ωB97M-V//ωB97X-D3(BJ) gives the reaction SiOF(OH)(g) + e⁻ → SiF(OH)(g) + O⁻(g) (remark: not checked against measurements) a 0 K thermochemical threshold energy of 3.88 eV.
PBE0-D3(BJ)//ωB97X-D3(BJ) gives the gas-phase ion-pair formation e⁻ + Co(allyl)(CO)3 → Co(allyl)(CO)2⁻ + CO⁺ + e⁻ (remark: not checked against measurements; the double hybrid and the other functionals disagree) a 0 K thermochemical threshold energy of 14.12 eV.
PBE0-D3(BJ)//ωB97X-D3(BJ) predicts that the gas-phase dissociative electron attachment e⁻ + CoCl(CO) → CoCl⁻ + CO (remark: not checked against measurements) has a 0 K thermochemical threshold energy of 0.49 eV.
PBE0-D3(BJ)//ωB97X-D3(BJ) predicts that e + Zr(OH)$_4$ → OH + Zr(OH)$_3$+ + 2e (dissociative ionization, gas phase) (remark: not checked against measurements) has a 0 K thermochemical threshold energy of 11.55 eV.
r2SCAN-D4//ωB97X-D3(BJ) predicts that the gas-phase dissociative ionization e⁻ + AsH2(SiMe3) → AsH2 + SiMe3⁺ + 2 e⁻ (remark: not checked against measurements) has a 0 K thermochemical threshold energy of 9.10 eV.
ωB97M-V//ωB97X-D3(BJ) gives the EI fragmentation BaH + e⁻ → H⁺ + Ba + 2e⁻ in the gas phase (remark: not checked against measurements) a 0 K thermochemical threshold energy of 15.44 eV.
B2GP-PLYP-D3(BJ)//ωB97X-D3(BJ) gives the EI fragmentation CF₃OCHF₂ + e⁻ → [CF₃]⁺ + CHF₂O + 2e⁻ (gas phase) (parent molecule: difluoromethyl trifluoromethyl ether) (remark: this method's mean absolute error is over its lab check's limit) a 0 K thermochemical threshold energy of 13.42 eV.
B2GP-PLYP-D3(BJ)//ωB97X-D3(BJ) predicts that electron-impact cracking of FeH$_2$(CO) gas to FeH(CO)⁺ + H + 2e⁻ (remark: not checked against measurements; a ground state's spin is unsure) has a 0 K thermochemical threshold energy of 9.44 eV.
ωB97M-V//ωB97X-D3(BJ) predicts that electron-impact cracking of BOCl$_2$ gas to BCl$_2$⁺ + O + 2e⁻ (remark: not checked against measurements) has a 0 K thermochemical threshold energy of 13.12 eV.
B2GP-PLYP-D3(BJ)//ωB97X-D3(BJ) predicts that the gas-phase dissociative electron attachment e⁻ + InCl(OEt) → In(OEt)⁻ + Cl (remark: not checked against measurements) has a 0 K thermochemical threshold energy of 1.81 eV.
r2SCAN-D4//ωB97X-D3(BJ) gives the gas-phase dissociative electron attachment e⁻ + (CF3)2C=CH2 → (CF3)2CCH + H⁻ (parent molecule: hexafluoroisobutene) (remark: not checked against measurements) a 0 K thermochemical threshold energy of 3.95 eV.
CCSD(T)//ωB97X-D3(BJ) predicts that the gas-phase dissociative electron attachment e⁻ + CH3CO → CMe⁻ + O (parent molecule: acetyl radical) (remark: not checked against measurements) has a 0 K thermochemical threshold energy of 7.24 eV.
PBE0-D3(BJ)//ωB97X-D3(BJ) predicts that the gas-phase dissociative ionization e⁻ + Sb(OEt) → Sb + OEt⁺ (rearranged) + 2 e⁻ (remark: not checked against measurements) has a 0 K thermochemical threshold energy of 8.78 eV.
ωB97M-V//ωB97X-D3(BJ) gives the reaction CF$_3$CH=CF$_2$(g) + e⁻ → CF$_3$CCF$_2$(g) + H⁺(g) + 2e⁻ (parent molecule: 1,1,3,3,3-pentafluoropropene) a 0 K thermochemical threshold energy of 18.53 eV.
r2SCAN-D4//ωB97X-D3(BJ) predicts that the gas-phase dissociative ionization e⁻ + GeMe3(OSiMe3) → GeMe3⁺ + OSiMe3 + 2 e⁻ (remark: not checked against measurements) has a 0 K thermochemical threshold energy of 10.90 eV.
CCSD(T)//ωB97X-D3(BJ) gives the gas-phase ion-pair formation e⁻ + BFBr2 → BFBr⁺ + Br⁻ + e⁻ (remark: not checked against measurements) a 0 K thermochemical threshold energy of 8.70 eV.
ωB97M-V//ωB97X-D3(BJ) predicts that the formation of the loosely bound complex GaF$_2$(C$_2$H$_4$)⁻ and a free F atom by DEA to GaF$_3$(C$_2$H$_4$) in the gas phase (remark: not checked against measurements) has a 0 K thermochemical threshold energy of 2.61 eV.
B2GP-PLYP-D3(BJ)//ωB97X-D3(BJ) predicts that the gas-phase dissociative electron attachment e⁻ + CF2ClBr → CF2Cl + Br⁻ (remark: not checked against measurements) has a 0 K thermochemical threshold energy of -0.58 eV.
B2GP-PLYP-D3(BJ)//ωB97X-D3(BJ) gives the gas-phase dissociative ionization e⁻ + InH2(NMe2) → InH(NMe2)⁺ + H + 2 e⁻ (remark: not checked against measurements) a 0 K thermochemical threshold energy of 9.39 eV.
ωB97M-V//ωB97X-D3(BJ) gives the gas-phase dissociative ionization e⁻ + ZnMe(OtBu) → Zn(OtBu) + CH3⁺ + 2 e⁻ (remark: not checked against measurements) a 0 K thermochemical threshold energy of 13.00 eV.
r2SCAN-D4//ωB97X-D3(BJ) gives e + InH$_3$(pyridine) → InH$_2$(pyridine) + H⁻ (dissociative attachment, gas phase) (py: pyridine) (remark: not checked against measurements) a 0 K thermochemical threshold energy of 2.33 eV.
r2SCAN-D4//ωB97X-D3(BJ) predicts that the gas-phase dissociative ionization e⁻ + BH3(py) → BH3⁺ + pyridine + 2 e⁻ (py: pyridine) (remark: not checked against measurements) has a 0 K thermochemical threshold energy of 13.19 eV.
PBE0-D3(BJ)//ωB97X-D3(BJ) gives the gas-phase ion-pair formation e⁻ + CF3C≡CF → CF3CC⁺ (rearranged) + F⁻ + e⁻ (parent molecule: tetrafluoropropyne) (remark: not checked against measurements) a 0 K thermochemical threshold energy of 12.49 eV.
ωB97M-V//ωB97X-D3(BJ) gives the gas-phase dissociative ionization e⁻ + Cu(OiPr) → Cu⁺ + OiPr + 2 e⁻ (remark: not checked against measurements) a 0 K thermochemical threshold energy of 10.33 eV.
PBE0-D3(BJ)//ωB97X-D3(BJ) predicts that the gas-phase dissociative ionization e⁻ + LaS → La⁺ + S + 2 e⁻ (remark: not checked against measurements; an atom's spin-orbit lowering may be too small) has a 0 K thermochemical threshold energy of 11.27 eV.
B2GP-PLYP-D3(BJ)//ωB97X-D3(BJ) predicts that the gas-phase dissociative electron attachment e⁻ + HfCpCl2 → HfCl2⁻ + Cp (remark: not checked against measurements) has a 0 K thermochemical threshold energy of 3.45 eV.
B2GP-PLYP-D3(BJ)//ωB97X-D3(BJ) predicts that the gas-phase dissociative ionization e⁻ + Mo(NtBu)2H2 → Mo(NtBu)H2⁺ + NtBu + 2 e⁻ (remark: not checked against measurements; the double hybrid and the other functionals disagree; spin-contaminated) has a 0 K thermochemical threshold energy of 12.35 eV.
ωB97M-V//ωB97X-D3(BJ) gives the gas-phase dissociative electron attachment e⁻ + ZnEt(OiPr) → Zn(OiPr) + C2H5⁻ (remark: not checked against measurements) a 0 K thermochemical threshold energy of 3.21 eV.
PBE0-D3(BJ)//ωB97X-D3(BJ) predicts that the gas-phase ion-pair formation e⁻ + Ru(acac)2(CO) → Ru(acac)2⁻ + CO⁺ + e⁻ (acac: acetylacetonato) (remark: not checked against measurements) has a 0 K thermochemical threshold energy of 14.80 eV.
PBE0-D3(BJ)//ωB97X-D3(BJ) gives electron-impact ion-pair formation from gas-phase B(CO) giving CO⁺ + B⁻ (remark: not checked against measurements) a 0 K thermochemical threshold energy of 15.14 eV.
r2SCAN-D4//ωB97X-D3(BJ) predicts that the gas-phase dissociative electron attachment e⁻ + SbH2(SiMe3) → SbH2 + SiMe3⁻ (remark: not checked against measurements) has a 0 K thermochemical threshold energy of 1.76 eV.
CCSD(T)//ωB97X-D3(BJ) gives the gas-phase dissociative ionization e⁻ + PdF3 → PdF2⁺ + F + 2 e⁻ (remark: not checked against measurements; a ground state's spin is unsure) a 0 K thermochemical threshold energy of 13.45 eV.